Computed values

| Compound | Symmetry | Functional | Shear modulus [GPa] | Modulus of elasticity [GPa] |
|---|---|---|---|---|
| Al2HfO5 | Cmcm | DFT-r2SCAN | 85 | 220 |
| Sc3CoSb2 | Pnma | DFT-r2SCAN | 41 | 104 |
| In2SiSe | I-42d | DFT-r2SCAN | 23 | 61 |
| AgMoO2(AsO4) | Pnma | DFT-r2SCAN | 24 | 64 |
| LiPd2Sn | Fm-3m | DFT-r2SCAN | 29 | 80 |
| Heusler YbAu2In | - | DFT-PBEsol | 22 | 62 |
| Zr2PtSi2 | Immm | DFT-r2SCAN | 104 | 260 |
| LiMg2Ga | Fm-3m | DFT-r2SCAN | 31 | 75 |
| Eu2Zn2P3 | C2/m | r2SCAN+rVV10 | 48 | 116 |
| La3Ac | I4/mmm | DFT-r2SCAN | 8 | 23 |
| Dy3Al | P63/mmc | DFT-r2SCAN | 33 | 82 |
| Sm2Mn12P7 | P-6 | DFT-r2SCAN | 75 | 175 |